Formula, Symmetry, Case, Method, Mean atomic volume [A^3/atom]
ordered Ga₁.₅Al₀.₅O₃, Cm, under biaxial strain of -2.4% in the (100) plane, DFT-PBE, 10.5
Ta₂Rh, I4/mcm, -, DFT-PBEsol, 16.7
InGaN2, P3m1, -1.5% uniaxial strain along [1-100], DFT-PBEsol, 13.3
Re4S5Se3, P3m1, -, PBE+D3(BJ), 17.7